Calculated properties

an O vacancy with added N near the interface of amorphous HfO2 on amorphous In2O3, 1.3 Å into the amorphous In2O3 from interface 1 by TASK (remark: one site in one model; the glass itself may hold the carrier; includes a wider rearrangement of the stack; an unsure charge correction; the same calculation in HSE06 missed its lab check) => Et − Ev (+4/+3), a-In2O3 1.32 eV, Et − Ev (+3/-1), a-In2O3 1.67 eV